DFT results

## Pt₂PdAl (P4/mbm)
DFT (r2SCAN) results
density of states within about 0.4 eV of the Fermi level: 0.572 states/eV per atom

## BaFe₂Si₂(1 0 1) surface (I4/mmm), 11.4 Å thick
hybrid DFT (HSE06) results
work function: 3.91 eV

## Pt₂Ni₃Al₅ (P4/mmm), neutral point defect V_Ni (14-fold site), supercell size: 40 atoms
DFT (PBEsol) results
density of states within about 0.4 eV of the Fermi level: 0.394 states/eV per atom

## perovskite SrIrO3 (Pnma)
DFT (PBEsol) results
energy of formation: -1.68 eV per atom